Q: What does GGA-PBE give for the (001) surface of HfTiO4 [P2/c] (7.7 Å film)?
A: The electron affinity is 3.72 eV.

Q: What does r²SCAN give for the point defect Zn_i^0 in ScZnSi [P-6m2] (36-atom simulation cell, with respect to the elemental phases) (remark: doubtful)?
A: The formation energy is 1.87 eV.

Task: estimate the HSE06@PBE result for SnGe2Se2Te [P3m1].
Answer: calculated band gap 0.62 eV

Task: estimate the GGA-PBEsol result for Cl substituting for S in K2As2SnS6 [P-3] (5.56% Cl).
Answer: lattice constant a 6.733 Å, lattice constant c 7.246 Å, mean distance from the doped site to its 2 nearest neighbours 2.803 Å and change in volume per atom 2.354 %

Task: estimate the r²SCAN result for cubic SrTiO3.
Answer: bulk modulus 189 GPa
As measured, it has a bulk modulus of 179 GPa.

Task: estimate the revPBE result for Cd3SSeTe [P3m1].
Answer: calculated smallest direct gap 0.314 eV

Q: What does r²SCAN give for CrGaO3 [R3c]?
A: The lattice constant a is 5.006 Å and the lattice constant c is 13.50 Å.

Q: What does GGA-PBEsol give for the (10-10) surface of NiAs-type VP [P63/mmc] (5.4 Å film)?
A: The surface energy is 1.89 J/m2.

Q: What does GGA-PBEsol give for the point defect Ag_Ru in L21 TiAlRu2 (1 out of 16)?
A: The substitution energy is 0.53 eV.

Q: What does GGA-PBEsol give for the (110) surface of ZrTiSi4 [F222] (4.3 Å film)?
A: The work function is 3.60 eV.

Q: What does SevenNet-l3i5 (machine-learned potential) give for the point defect V_Tl^0 in TlCl [Fm-3m] (Cl-rich environment, 32 atoms per supercell)?
A: The formation energy is -0.99 eV.

Task: estimate the PET-OMat-S (machine-learned potential) result for a two-dimensional (2D) nanosheet of FeSe [P4/nmm] (number of layers: 1) (remark: doubtful: it includes the strain energy of another functional's geometry).
Answer: formation energy -0.28 eV/atom

Q: What does SevenNet-l3i5 (machine-learned potential) give for the (100) surface plane of IrCoNiSi6 [I4mm] (t_film = 7.7 Å)?
A: The surface energy is 1.31 J/m2.

Q: What does PBE+D3(BJ) give for a two-dimensional (2D) nanosheet of HfSTe [P6_3mc] (number of layers: 3)?
A: The mean distance to the nearest neighbour is 2.664 Å, the height between the outermost atoms is 16.42 Å and the mean spacing of the layers is 6.506 Å.

Q: What does GGA-PBEsol give for Sr3La4 [Cm]?
A: The volume is 40.4 Å³/atom.

Q: What does GGA-PBEsol give for the (001) surface plane of PtCu2Al2 [C2/m] (t_film = 4.5 Å)?
A: The work function is 4.13 eV.

Task: estimate the HSE result for the (001) surface plane of Li2HOI [Pnma] (t_film = 9.9 Å).
Answer: ionization potential 6.49 eV

Task: estimate the r²SCAN result for a sheet of RhAsI [P3m1] (1 layer) (remark: doubtful).
Answer: work function 4.78 eV

Task: estimate the DFT-LDA result for the (110) surface of CoAgAl2 [P4/mmm] (4.0 Å film).
Answer: magnetic moment 0.04 μB/atom

Task: estimate the GGA-PBE result for the (100) surface of TaRe [Cmmm] (11.0 Å film) (remark: doubtful: it includes the strain energy of another functional's geometry).
Answer: surface energy 3.44 J/m2

Task: estimate the GGA-PBEsol result for Ga3AlP2As2 [Pm].
Answer: volume 21.4 Å³/atom

Task: estimate the GGA-PBE result for the (11-20) surface plane of zeta-Nb4C3 (t_film = 6.2 Å).
Answer: work function 3.62 eV

Task: estimate the PBE+D3(BJ) result for the point defect Ga_W (next to 3 S and 3 Se) in WMoSSe3 [P3m1] (1 out of 6).
Answer: substitution energy 3.76 eV

Task: estimate the TASK result for Ba2PbTi3O9 [P3m1].
Answer: calculated band gap 3.35 eV

Q: What does PBE0@PBE give for phenacite-type Ge3N4?
A: The calculated band gap is 3.88 eV.

Task: estimate the r²SCAN result for the (010) surface plane of Al2GeSiO7 [Cm] (t_film = 11.8 Å).
Answer: mean distance to the nearest neighbour 1.706 Å, distance between the film's outermost nuclei 10.81 Å and shortest distance between two atoms 1.591 Å

Task: estimate the GGA-PBE result for the (100) surface plane of Ga2AlAs3 [I-4m2] (t_film = 8.1 Å).
Answer: ionization potential 5.11 eV

Task: estimate the GGA-PBEsol result for the point defect H_i^0 in Au2O3 [Fdd2] (Au-rich environment, 30 atoms per supercell).
Answer: formation energy -0.61 eV

Q: What does GGA-PBEsol give for a neutral O vacancy (next to 5 Mg and 1 Zn) in Mg4ZnO5 [C2/m] (30-atom cell, from the pure elements)?
A: The formation energy is 6.11 eV.

Q: What does DFT-LDA give for the (100) surface of alpha-KHF2 [I4/mcm] (5.5 Å film)?
A: The electron affinity is 1.72 eV.

Q: What does SevenNet-l3i5 (machine-learned potential) give for Mn8Ru4Si3Ge [P-43m]?
A: The formation energy is -0.36 eV/atom.

Q: What does GGA-PBEsol give for the (100) surface of Pb2SSe [P4/nmm] (4.3 Å film)?
A: The ionization potential is 4.84 eV.